DFT results

r²SCAN gives Ni7Rh3 (space group No. 12) a Ni–Ni nearest-neighbor distance of 2.50 Å and a nearest-neighbour Ni–Rh distance of 2.50 Å.

r²SCAN gives Ba8In6O17 (space group C2/m) a conduction-band effective mass along the [10−1] axis of 0.38 m0, an electron effective mass along [010] of 0.41 m0 and a conduction-band effective mass along the [101] axis of 0.53 m0.

r²SCAN predicts that Ca2RhAu (space group No. 123) has a bulk resistivity times mean free path along the axis where the product is largest of 23.1 ×10⁻¹⁶ Ω m².

r²SCAN predicts that La2IrAgZn4 (space group No. 38) has an average net Bader charge per La atom of 1.41 e, an average net Bader charge per Ir atom of -1.45 e, an average net Bader charge per Ag atom of -0.79 e and an average net Bader charge per Zn atom of -0.14 e.

r²SCAN+rVV10 predicts that Ba3V2Se3S4 (space group No. 173) has a magnetic moment per atom of 0.17 μB per atom.

r²SCAN gives TaCo2B2 (space group No. 139) an elastic constant C11 of 520 GPa, an elastic constant C12 of 230 GPa, an elastic constant C13 of 193 GPa, an elastic constant C33 of 569 GPa, an elastic constant C44 of 221 GPa and an elastic constant C66 of 257 GPa.

r²SCAN gives Ti2TaMo (space group No. 216) a nearest-neighbour Ti–Mo distance of 2.80 Å, a nearest-neighbour Ti–Ta distance of 2.80 Å and a Ti–Ti nearest-neighbor distance of 2.80 Å.

HSE gives BaRhTaO6 (space group No. 149) a theoretical band gap of 1.36 eV.